{"compound": "a free-standing (011) film of 8 cation layers cut from polar orthorhombic (Pca21) HfO2", "system": "polar axis c, with 1 × (F⁻ added on the positive face and O replaced by F on the negative face) per 37 Å² cell", "method": "r2SCAN+rVV10", "remark": "not checked against measurements", "surface stress fxx (x along the 5.22 Å cell edge, tensile > 0) [N/m]": -0.27, "transverse surface stress (90° to the 5.22 Å cell axis, tensile > 0) [N/m]": 4.00, "magnitude of the surface shear stress along the 5.22 Å cell edge [N/m]": 0.01}